Calculated properties

At the scalar-relativistic Hartree-Fock level, an isolated S⁰–Br⁰ atom pair (collision treated classically, repulsive wall only, lowest state found, as a function of relative translational energy) (remark: not checked against measurements) shows a momentum-transfer cross section (at 100 eV) of 3.88 Å², a momentum-transfer cross section (at 300 eV) of 2.24 Å², a momentum-transfer cross section (at 1000 eV) of 1.08 Å² and a momentum-transfer cross section (at 3000 eV) of 0.513 Å².
According to scalar-relativistic ωB97M-V, an isolated pair of neutral Cu and Br atoms (lowest electronic state found, classical scattering by the repulsive part of the potential, by centre-of-mass energy) (remark: not checked against measurements) has a momentum-transfer cross section (at 100 eV) of 3.64 Å², a momentum-transfer cross section (at 300 eV) of 2.34 Å², a momentum-transfer cross section (at 1000 eV) of 1.32 Å² and a momentum-transfer cross section (at 3000 eV) of 0.678 Å².
At the scalar-relativistic CCSD(T) level, a pair of neutral Ne atoms in vacuum (collision treated classically, repulsive wall only, lowest state found, as a function of relative translational energy) (remark: the same calculation in r2SCAN missed its lab check on noble gases' repulsion below 80 eV) shows a momentum-transfer cross section (at 100 eV) of 2.05 Å², a momentum-transfer cross section (at 300 eV) of 0.956 Å², a momentum-transfer cross section (at 1000 eV) of 0.412 Å² and a momentum-transfer cross section (at 3000 eV) of 0.158 Å².
At the scalar-relativistic LDA level, an isolated Nb⁰–Hg⁰ atom pair (collision treated classically, repulsive wall only, lowest state found, as a function of relative translational energy) (remark: not checked against measurements) shows a momentum-transfer cross section (at 100 eV) of 5.37 Å², a momentum-transfer cross section (at 300 eV) of 3.48 Å², a momentum-transfer cross section (at 1000 eV) of 2.03 Å² and a momentum-transfer cross section (at 3000 eV) of 1.13 Å².
At the scalar-relativistic LDA level, an isolated Al⁰–Ga⁰ atom pair (collision treated classically, repulsive wall only, lowest state found, as a function of relative translational energy) (remark: not checked against measurements) shows a momentum-transfer cross section (at 100 eV) of 3.00 Å², a momentum-transfer cross section (at 300 eV) of 1.77 Å², a momentum-transfer cross section (at 1000 eV) of 0.879 Å² and a momentum-transfer cross section (at 3000 eV) of 0.405 Å².
At the scalar-relativistic ωB97M-V level, an isolated H⁰–Ti⁰ atom pair (collision treated classically, repulsive wall only, lowest state found, as a function of relative translational energy) (remark: not checked against measurements) shows a momentum-transfer cross section (at 100 eV) of 0.795 Å², a momentum-transfer cross section (at 300 eV) of 0.355 Å², a momentum-transfer cross section (at 1000 eV) of 0.110 Å² and a momentum-transfer cross section (at 3000 eV) of 0.0295 Å².
According to scalar-relativistic MP2, an isolated Na⁰–Co⁰ atom pair (collision treated classically, repulsive wall only, lowest state found, as a function of relative translational energy) (remark: not checked against measurements) has a momentum-transfer cross section (at 100 eV) of 2.67 Å², a momentum-transfer cross section (at 300 eV) of 1.52 Å² and a momentum-transfer cross section (at 1000 eV) of 0.713 Å².
According to scalar-relativistic r2SCAN, an isolated Rh⁰–La⁰ atom pair (collision treated classically, repulsive wall only, lowest state found, as a function of relative translational energy) (remark: not checked against measurements) has a momentum-transfer cross section (at 100 eV) of 4.93 Å², a momentum-transfer cross section (at 300 eV) of 3.39 Å², a momentum-transfer cross section (at 1000 eV) of 1.99 Å² and a momentum-transfer cross section (at 3000 eV) of 1.08 Å².
According to scalar-relativistic CCSD(T), an isolated pair of neutral Ga and Cs atoms (lowest electronic state found, classical scattering by the repulsive part of the potential, by centre-of-mass energy) (remark: not checked against measurements) has a momentum-transfer cross section (at 100 eV) of 4.97 Å², a momentum-transfer cross section (at 300 eV) of 3.03 Å², a momentum-transfer cross section (at 1000 eV) of 1.68 Å² and a momentum-transfer cross section (at 3000 eV) of 0.880 Å².
At the scalar-relativistic LDA level, an isolated Fe⁰–Os⁰ atom pair (collision treated classically, repulsive wall only, lowest state found, as a function of relative translational energy) (remark: not checked against measurements) shows a momentum-transfer cross section (at 100 eV) of 3.87 Å², a momentum-transfer cross section (at 300 eV) of 2.62 Å², a momentum-transfer cross section (at 1000 eV) of 1.55 Å² and a momentum-transfer cross section (at 3000 eV) of 0.867 Å².
According to scalar-relativistic MP2, an isolated F⁰–La⁰ atom pair (collision treated classically, repulsive wall only, lowest state found, as a function of relative translational energy) (remark: not checked against measurements; the basis may hold a barely bound electron too tightly) has a momentum-transfer cross section (at 3000 eV) of 0.465 Å².
At the scalar-relativistic Hartree-Fock level, an isolated Cr⁰–Se⁰ atom pair (collision treated classically, repulsive wall only, lowest state found, as a function of relative translational energy) (remark: not checked against measurements) shows a momentum-transfer cross section (at 100 eV) of 3.89 Å², a momentum-transfer cross section (at 300 eV) of 2.39 Å², a momentum-transfer cross section (at 1000 eV) of 1.21 Å² and a momentum-transfer cross section (at 3000 eV) of 0.601 Å².
At the scalar-relativistic MP2 level, an isolated N⁰–Al⁰ atom pair (collision treated classically, repulsive wall only, lowest state found, as a function of relative translational energy) (remark: not checked against measurements) shows a momentum-transfer cross section (at 100 eV) of 1.85 Å², a momentum-transfer cross section (at 300 eV) of 0.921 Å², a momentum-transfer cross section (at 1000 eV) of 0.391 Å² and a momentum-transfer cross section (at 3000 eV) of 0.146 Å².
According to scalar-relativistic CCSD(T), an isolated Be⁰–Br⁰ atom pair (collision treated classically, repulsive wall only, lowest state found, as a function of relative translational energy) (remark: not checked against measurements) has a momentum-transfer cross section (at 100 eV) of 2.19 Å², a momentum-transfer cross section (at 300 eV) of 1.11 Å², a momentum-transfer cross section (at 1000 eV) of 0.476 Å² and a momentum-transfer cross section (at 3000 eV) of 0.181 Å².
According to scalar-relativistic LDA, an isolated pair of neutral Si and Mo atoms (lowest electronic state found, classical scattering by the repulsive part of the potential, by centre-of-mass energy) (remark: not checked against measurements) has a momentum-transfer cross section (at 100 eV) of 3.70 Å², a momentum-transfer cross section (at 300 eV) of 2.23 Å², a momentum-transfer cross section (at 1000 eV) of 1.09 Å² and a momentum-transfer cross section (at 3000 eV) of 0.523 Å².
At the scalar-relativistic MP2 level, an isolated Be⁰–Cs⁰ atom pair (collision treated classically, repulsive wall only, lowest state found, as a function of relative translational energy) (remark: not checked against measurements) shows a momentum-transfer cross section (at 100 eV) of 2.94 Å², a momentum-transfer cross section (at 300 eV) of 1.50 Å², a momentum-transfer cross section (at 1000 eV) of 0.647 Å² and a momentum-transfer cross section (at 3000 eV) of 0.262 Å².
According to scalar-relativistic MP2, an isolated Pd⁰–Hg⁰ atom pair (collision treated classically, repulsive wall only, lowest state found, as a function of relative translational energy) (remark: not checked against measurements) has a momentum-transfer cross section (at 100 eV) of 5.65 Å² and a momentum-transfer cross section (at 300 eV) of 3.69 Å².
According to scalar-relativistic MP2, an isolated Rh⁰–Cd⁰ atom pair (collision treated classically, repulsive wall only, lowest state found, as a function of relative translational energy) (remark: not checked against measurements) has a momentum-transfer cross section (at 100 eV) of 5.16 Å² and a momentum-transfer cross section (at 300 eV) of 3.31 Å².
According to scalar-relativistic LDA, an isolated pair of neutral Ga and Os atoms (lowest electronic state found, classical scattering by the repulsive part of the potential, by centre-of-mass energy) (remark: not checked against measurements) has a momentum-transfer cross section (at 100 eV) of 4.44 Å², a momentum-transfer cross section (at 300 eV) of 2.88 Å², a momentum-transfer cross section (at 1000 eV) of 1.65 Å² and a momentum-transfer cross section (at 3000 eV) of 0.935 Å².
At the scalar-relativistic PBE0 level, an isolated He⁰–Pb⁰ atom pair (collision treated classically, repulsive wall only, lowest state found, as a function of relative translational energy) (remark: not checked against measurements) shows a momentum-transfer cross section (at 100 eV) of 1.97 Å², a momentum-transfer cross section (at 300 eV) of 1.01 Å², a momentum-transfer cross section (at 1000 eV) of 0.429 Å² and a momentum-transfer cross section (at 3000 eV) of 0.170 Å².
According to scalar-relativistic PBE0, an isolated pair of neutral N and Rb atoms (lowest electronic state found, classical scattering by the repulsive part of the potential, by centre-of-mass energy) (remark: not checked against measurements) has a momentum-transfer cross section (at 100 eV) of 2.57 Å², a momentum-transfer cross section (at 300 eV) of 1.52 Å², a momentum-transfer cross section (at 1000 eV) of 0.702 Å² and a momentum-transfer cross section (at 3000 eV) of 0.307 Å².
At the scalar-relativistic LDA level, a pair of neutral Hf atoms in vacuum (collision treated classically, repulsive wall only, lowest state found, as a function of relative translational energy) (remark: not checked against measurements) shows a momentum-transfer cross section (at 100 eV) of 4.98 Å², a momentum-transfer cross section (at 300 eV) of 3.37 Å², a momentum-transfer cross section (at 1000 eV) of 2.06 Å² and a momentum-transfer cross section (at 3000 eV) of 1.23 Å².
According to scalar-relativistic CCSD(T), an isolated O⁰–Ti⁰ atom pair (collision treated classically, repulsive wall only, lowest state found, as a function of relative translational energy) (remark: not checked against measurements) has a momentum-transfer cross section (at 100 eV) of 1.99 Å², a momentum-transfer cross section (at 300 eV) of 1.20 Å², a momentum-transfer cross section (at 1000 eV) of 0.573 Å² and a momentum-transfer cross section (at 3000 eV) of 0.233 Å².
At the scalar-relativistic PBE0 level, an isolated Mg⁰–Tc⁰ atom pair (collision treated classically, repulsive wall only, lowest state found, as a function of relative translational energy) (remark: not checked against measurements) shows a momentum-transfer cross section (at 100 eV) of 3.60 Å², a momentum-transfer cross section (at 300 eV) of 2.08 Å², a momentum-transfer cross section (at 1000 eV) of 1.01 Å² and a momentum-transfer cross section (at 3000 eV) of 0.480 Å².
At the scalar-relativistic r2SCAN level, an isolated Sc⁰–Au⁰ atom pair (collision treated classically, repulsive wall only, lowest state found, as a function of relative translational energy) (remark: not checked against measurements) shows a momentum-transfer cross section (at 100 eV) of 4.33 Å², a momentum-transfer cross section (at 300 eV) of 2.76 Å², a momentum-transfer cross section (at 1000 eV) of 1.56 Å² and a momentum-transfer cross section (at 3000 eV) of 0.828 Å².
At the scalar-relativistic r2SCAN level, an isolated Ne⁰–Xe⁰ atom pair (collision treated classically, repulsive wall only, lowest state found, as a function of relative translational energy) (remark: this method missed its lab check on noble gases' repulsion below 80 eV) shows a momentum-transfer cross section (at 100 eV) of 3.61 Å², a momentum-transfer cross section (at 300 eV) of 2.16 Å², a momentum-transfer cross section (at 1000 eV) of 1.06 Å² and a momentum-transfer cross section (at 3000 eV) of 0.494 Å².
According to scalar-relativistic LDA, an isolated B⁰–Cd⁰ atom pair (collision treated classically, repulsive wall only, lowest state found, as a function of relative translational energy) (remark: not checked against measurements) has a momentum-transfer cross section (at 100 eV) of 2.46 Å², a momentum-transfer cross section (at 300 eV) of 1.41 Å², a momentum-transfer cross section (at 1000 eV) of 0.656 Å² and a momentum-transfer cross section (at 3000 eV) of 0.280 Å².
At the scalar-relativistic CCSD(T) level, an isolated Zn⁰–Sn⁰ atom pair (collision treated classically, repulsive wall only, lowest state found, as a function of relative translational energy) (remark: not checked against measurements) shows a momentum-transfer cross section (at 100 eV) of 4.44 Å² and a momentum-transfer cross section (at 300 eV) of 2.86 Å².
At the scalar-relativistic CCSD(T) level, an isolated Ni⁰–Ba⁰ atom pair (collision treated classically, repulsive wall only, lowest state found, as a function of relative translational energy) (remark: not checked against measurements) shows a momentum-transfer cross section (at 100 eV) of 4.20 Å², a momentum-transfer cross section (at 300 eV) of 2.75 Å², a momentum-transfer cross section (at 1000 eV) of 1.57 Å² and a momentum-transfer cross section (at 3000 eV) of 0.832 Å².
According to scalar-relativistic ωB97M-V, an isolated Mn⁰–I⁰ atom pair (collision treated classically, repulsive wall only, lowest state found, as a function of relative translational energy) (remark: not checked against measurements) has a momentum-transfer cross section (at 100 eV) of 4.64 Å², a momentum-transfer cross section (at 300 eV) of 2.86 Å², a momentum-transfer cross section (at 1000 eV) of 1.50 Å² and a momentum-transfer cross section (at 3000 eV) of 0.788 Å².
According to scalar-relativistic LDA, an isolated He⁰–Ag⁰ atom pair (collision treated classically, repulsive wall only, lowest state found, as a function of relative translational energy) (remark: not checked against measurements) has a momentum-transfer cross section (at 100 eV) of 1.56 Å², a momentum-transfer cross section (at 300 eV) of 0.802 Å², a momentum-transfer cross section (at 1000 eV) of 0.340 Å² and a momentum-transfer cross section (at 3000 eV) of 0.124 Å².
At the scalar-relativistic r2SCAN level, an isolated Ca⁰–Cu⁰ atom pair (collision treated classically, repulsive wall only, lowest state found, as a function of relative translational energy) (remark: not checked against measurements) shows a momentum-transfer cross section (at 100 eV) of 3.19 Å², a momentum-transfer cross section (at 300 eV) of 1.90 Å², a momentum-transfer cross section (at 1000 eV) of 1.01 Å² and a momentum-transfer cross section (at 3000 eV) of 0.506 Å².